PET-MAD-S 1.6 (machine-learned potential) gives As8GaSb7 (space group Pm) a mean atomic volume of 25.6 A^3/atom. SevenNet-l3i5 (machine-learned potential) gives N3VZr2 (space group Immm) a modulus of rigidity (Hill average) of 105.8 GPa, a Hill Young's modulus E_H of 279.0 GPa, a Poisson's ratio (Hill) of 0.319, a longitudinal wave speed c_L in a polycrystal of 7.652 km/s, a speed of sound (shear waves, polycrystal) of 3.949 km/s and a θ_D from elastic constants of 587.8 K. r2SCAN meta-GGA predicts that KBiZrTiO6 (space group Cm) has a mean atomic volume of 17.0 A^3/atom. GGA-PBEsol predicts that wurtzite indium antimonide (-1% biaxial strain in the (0001) plane) has a ΔE vs. the undeformed cell of 2.026 meV per atom and a mean in-plane stress σ_∥ (positive = tensile) of -0.954 GPa. PET-OMAD-S (machine-learned potential) gives Ga2PSb (space group P-4m2) (+2% biaxial strain in the (001) plane) (remark: without LO-TO splitting) a highest Γ-point phonon frequency of 310 cm-1. r2SCAN meta-GGA gives Al4As2PSb (space group I-42m) a computed band gap E_g of 1.55 eV. GGA-PBE gives TaNb2V3N6 (space group Pm) (-3% uniaxial strain along [010], other dimensions held) a density of states within about 0.4 eV of the Fermi energy of 0.159 states/eV per atom. Stillinger-Weber (force field) predicts that SSe2Zn3 (space group Cmc2_1) (-1.5% biaxial strain in the (100) plane) has a ΔE vs. the undeformed cell of 3.942 meV per atom and a mean in-plane stress σ_∥ (positive = tensile) of -1.934 GPa.